Calculated properties

Ti2LiCl6 in No. 12; DFT-HSE06; computed band gap 1.21 eV
Ga4ZnPd3Sr2 in No. 115; DFT-r2SCAN; average Bader charge of Sr 1.41 e; average Bader charge of Pd -0.97 e; average Bader charge of Zn -0.16 e; average Bader charge of Ga 0.07 e
Pd9Mg2Y in No. 166; DFT-r2SCAN; unscreened Drude plasma frequency ħω_p 3.82 eV; minimum unscreened ħω_p over polarizations 3.15 eV; position of the lowest plasmon resonance 8.68 eV; Q_LSP (−ε′/ε″) at 633 nm 0.53; solar absorptance αs (opaque) 33 %; visible transmittance T_vis at a film thickness of 10 nm 27 %
CoNi14Rh in Amm2; DFT-r2SCAN; average Bader charge of Co 0.26 e; average Bader charge of Ni 0.01 e; average Bader charge of Rh -0.38 e